| Formula | Space group | Case | Theory | Remark | Result |
|---|---|---|---|---|---|
| 4H-SiC | P6<sub>3</sub>mc | magnesium-for-silicon substitution next to interstitial hydrogen (Mg<sub>Si</sub>–H<sub>i</sub>), at the k site of the Si sublattice, magnetization 2 μB (charge state +1) and 1 μB (charge state 0), metastable geometry in charge state +1 | DFT-r2SCAN | one charge would lose its carrier to a band | total mass-weighted distortion ΔQ (+1/0) 0.72 amu^½ Å; ΔR<sub>max</sub> between charge states +1 and 0 0.12 Å |
| alpha-Al2O3 | R-3c | interstitial Al, net spin 1 μB at charge 0 and 0 μB at charge -1, in a metastable form at charge -1 | HISS | - | total mass-weighted distortion ΔQ (0/-1) 2.19 amu^½ Å; ΔR<sub>max</sub> between charge states 0 and -1 0.24 Å |
| β-Si<sub>3</sub>N<sub>4</sub> | - | carbon-for-silicon substitution (C<sub>Si</sub>), N↑ − N↓ equivalent to 1 μB at q = -3 and 0 μB at q = -4 | DD-r2SCAN | one charge is never the lowest (negative U); it has rearranged away from the named sites; the same atoms are lower as another defect; an unsure charge correction | total mass-weighted distortion ΔQ (-3/-4) 4.96 amu^½ Å; ΔR<sub>max</sub> between charge states -3 and -4 0.58 Å |
| diamond cubic Si | - | aluminum substitutional next to interstitial carbon (Al<sub>Si</sub>–C<sub>i</sub>), net spin moment: 1 μB for charge 0, 0 μB for charge -1, metastable defect configuration for charge 0 | HISS | - | total mass-weighted distortion ΔQ (0/-1) 0.97 amu^½ Å; ΔR<sub>max</sub> between charge states 0 and -1 0.10 Å |
| alpha-quartz SiO<sub>2</sub> | P3<sub>2</sub>21 | carbon-for-oxygen substitution next to a fluorine-for-oxygen substitution (C<sub>O</sub>–F<sub>O</sub>), N↑ − N↓ equivalent to 0 μB at q = +1 and 1 μB at q = 0 | DFT-HSE06 | - | total mass-weighted distortion ΔQ (+1/0) 2.36 amu^½ Å; ΔR<sub>max</sub> between charge states +1 and 0 0.22 Å |